Simulation summary

With r²SCAN, we obtain for LaMgNi10 in Pmmm a formation energy from the elements of -0.10 eV atom⁻¹.
With r²SCAN, we obtain for sulvanite-type Cu3TaS4 in P-43m a formation energy from the elements of -0.72 eV atom⁻¹.
With r²SCAN, we obtain for AmGeF7 in No. 4 a formation energy from the elements of -3.27 eV atom⁻¹.
With r²SCAN, we obtain for Bi3GaIn12 in No. 123 a formation energy from the elements of 0.05 eV atom⁻¹.
With r2SCAN+rVV10, we obtain for Ag2Sr3As4 in No. 12 a formation energy from the elements of -0.85 eV atom⁻¹.
Calculations on Na2LuWO8P in No. 73 with r²SCAN yield a formation energy from the elements of -2.74 eV atom⁻¹.
Calculations on Ni14GaSb in P4/mmm with r²SCAN yield a formation energy from the elements of -0.06 eV atom⁻¹.
Calculations on K3Bi3SnS8 in R-3m with r2SCAN+rVV10 yield a formation energy from the elements of -0.85 eV atom⁻¹.
With r²SCAN, we obtain for IrMoNb2 in No. 123 a formation energy from the elements of -0.33 eV atom⁻¹.
Calculations on Sn4AsTe3 in No. 123 with r2SCAN+rVV10 yield a formation energy from the elements of -0.18 eV atom⁻¹.
With r2SCAN+rVV10, we obtain for K2GeTeS2 in No. 12 a formation energy from the elements of -0.98 eV atom⁻¹.
Calculations on yavapaiite-type BaGe(PO4)2 in C2/m with r²SCAN yield a formation energy from the elements of -2.56 eV atom⁻¹.
With r²SCAN, we obtain for Ca2Au3Ga5 in Cmc21 a formation energy from the elements of -0.57 eV atom⁻¹.
Calculations on Y4C2F in No. 74 with r²SCAN yield a formation energy from the elements of -1.20 eV atom⁻¹.
With r²SCAN, we obtain for CuPt14Mo in No. 123 a formation energy from the elements of -0.13 eV atom⁻¹.
With r²SCAN, we obtain for TaTi2 in No. 2 a formation energy from the elements of 0.07 eV atom⁻¹.
Calculations on Ti2NiPd6 in Fmmm with r²SCAN yield a formation energy from the elements of -0.53 eV atom⁻¹.
With r2SCAN+U, we obtain for PuK3Rb3Br8 in No. 166 a formation energy from the elements of -1.97 eV atom⁻¹.
With r2SCAN+rVV10, we obtain for scandium monotelluride in No. 129 a formation energy from the elements of -1.30 eV atom⁻¹.
With r²SCAN, we obtain for Np2SrNa3S6 in No. 12 a formation energy from the elements of -1.91 eV atom⁻¹.
Calculations on Cu4RuSc5 in No. 123 with r²SCAN yield a formation energy from the elements of -0.36 eV atom⁻¹.
Calculations on Cs4Mg3F10 in Cmce with r²SCAN yield a formation energy from the elements of -3.44 eV atom⁻¹.
With r2SCAN+rVV10, we obtain for NaPb2NpTe4 in P2/m a formation energy from the elements of -0.88 eV atom⁻¹.
Calculations on Ag2BaAsSe4 in No. 23 with r2SCAN+rVV10 yield a formation energy from the elements of -0.65 eV atom⁻¹.